Calculated properties

crystal; space group; system; theory; remark; result
CdVO₃; Pnma; (100)-oriented surface, 21.4 Å slab; r²SCAN+D3(BJ); -; surface energy σ 0.97 J m⁻²
Pd₅CuGa₆; Cmmm; (010)-oriented surface, 6.5 Å slab; HISS; doubtful: it includes the strain energy of another functional's geometry; surface energy σ 0.97 J m⁻²
Sc₂SbTe; P6₃/mmc; -; PET-OMat-S (machine-learned potential); -; lowest Γ-point phonon frequency excluding acoustic modes (imaginary reported as negative) 69.41 cm-1
ilmenite-type ZnSnO₃; R3̄; (101̄1)-oriented surface, 13.1 Å slab; r²SCAN; -; electron affinity 5.20 eV
CsCl-type RhIn; -; Sn dopant on a Rh site (Sn_Rh), 1-in-16 replacement; r²SCAN; -; ΔE_sub 3.21 eV
TaPt; Pmma; (100)-oriented surface, 16.1 Å slab; v2-sregTM; -; WF 4.91 eV
HfFeGe; I4/mmm; -; r²SCAN; -; "electronic DOS in a window of about ±0.2 eV centered on the Fermi energy 0.450 states/eV per atom; spin polarization near the Fermi level -4.34 %; largest local spin magnetic moment μ_spin 2.746 Bohr magnetons"
Sr₂AgCu₃P₄; C222; Ni dopant on a Cu site (Ni_Cu) (5-fold site), 1-in-9 replacement; GGA-PBEsol; -; electronic DOS in a window of about ±0.4 eV centered on the Fermi energy 0.343 states/eV per atom
K₄CdP₂; R3̄m; -; r²SCAN; -; "arithmetic mean of the Voigt and Reuss shear moduli 8.84 GPa; VRH-averaged elastic modulus E 22.77 GPa; stiffness matrix element C11 31.73 GPa; stiffness matrix element C12 10.80 GPa; stiffness matrix element C13 8.32 GPa; stiffness matrix element C33 43.62 GPa"
TaMo; P4mm; neutral N at an interstitial site (Nᵢ), 24-atom cell, Ta-rich growth conditions; r²SCAN+SOC; doubtful: it includes the strain energy of another functional's geometry; defect formation enthalpy ΔHf -2.04 eV
CsLuTe₂; P6₃/mmc; -; HSE; -; mean atomic volume 38.4 Å3/atom
CaYSeS; R3m; -; MACE-MPA-0 (machine-learned potential); -; "stiffness matrix element C44 56.72 GPa; Poisson's ratio νH in the Hill approximation 0.233; polycrystalline longitudinal elastic wave velocity vl 5.388 km s⁻¹; aggregate shear-wave velocity VS 3.180 km s⁻¹; Debye temperature ΘD from the average sound velocity 366.2 K"
Li₂YO₆I; R3̄; (112̄0)-oriented surface, 5.1 Å slab; HISS; doubtful: it includes the strain energy of another functional's geometry; surface energy σ 1.43 J m⁻²
Ti2As; -; (001) film, about 14 Å thick, with Nb for the outermost Ti; r²SCAN; -; electronic DOS in a window of about ±0.2 eV centered on the Fermi energy 0.565 states/eV per atom
Rh4Ni3Ge; I4/mmm; (100) surface, 7.6 Å film; r²SCAN; -; calculated energy gap 0.00 eV
Mg₃RhAl₃Si₂; P6̄2m; -; PET-MAD-S 1.6 (machine-learned potential); -; "stiffness matrix element C44 55.39 GPa; Poisson's ratio νH in the Hill approximation 0.277; polycrystalline longitudinal elastic wave velocity vl 6.471 km s⁻¹; aggregate shear-wave velocity VS 3.595 km s⁻¹; Debye temperature ΘD from the average sound velocity 464.8 K"
CsCaI₃; R3̄c; neutral native I interstitial (Iᵢ), simulation box of 30 atoms; DD-r²SCANH; doubtful: the cell, or its vacuum, may be too small for this result; "calculated largest eigenvalue gap in the neighborhood of the Fermi level 3.099 eV; calculated gap between the highest occupied and lowest unoccupied levels 2.474 eV; largest local spin magnetic moment μ_spin 0.411 Bohr magnetons"
Nb₆Mo; C2/m; -; DFT-LDA; -; electronic DOS in a window of about ±0.2 eV centered on the Fermi energy 1.249 states/eV per atom
Pd₆ZnIn₅; C2/m; (010)-oriented surface, 6.8 Å slab; BEEF-vdW; doubtful: it includes the strain energy of another functional's geometry; surface energy σ 0.70 J m⁻²
Mg2Pd3Sb; -; (11-20) film, about 9 Å thick (on the ordered crystal's own axes), with Li for the outermost Mg; GGA-PBEsol; -; "⟨dNN⟩ 2.643 Å; separation of the outermost nuclei along the surface normal 6.952 Å; separation between a replacement atom and the closest atom in the rest of the thin film 2.741 Å"
ZnAl₄O₇; C2/c; neutral missing O atom (V_O) (site 1 of 4), 48-site supercell, all Δμ = 0 relative to the elemental phases; r²SCAN; -; defect formation enthalpy ΔHf 6.81 eV
Pt₅Ge; C2/m; -; r²SCAN; -; "lattice parameter a 5.573 Å; b 7.634 Å; unit-cell parameter c 8.697 Å; density 18.93 g/cm3; ⟨dNN⟩ 2.536 Å; β (conventional cell) 96.23 deg"
Ga₃Al₂NP₄; Cm; Sb dopant on a P site (Sb_P) (site 1 of 4), 1-in-12 replacement; DD-r²SCANH; -; "calculated largest eigenvalue gap in the neighborhood of the Fermi level 1.572 eV; calculated gap between the highest occupied and lowest unoccupied levels 1.572 eV"
MgNi4P2; P42/mnm; Cd substituting for Mg, 1 in 4; SevenNet-0 (machine-learned potential); -; ΔE_sub 1.24 eV